Computed values

Compound & Case & Method & Remark & ¹⁷O quadrupole coupling C_Q (eQV_zz/h) [MHz] \\
\hline
amorphous InGaZnO4 cooled from the melt at 3 K/ps & O atom (bonded to 3 Ga at 1.85 to 1.89 Å), no defects, quench #5 & r2SCAN with semicore states & such values missed their lab check; a learned potential made the glass & 5.47 \\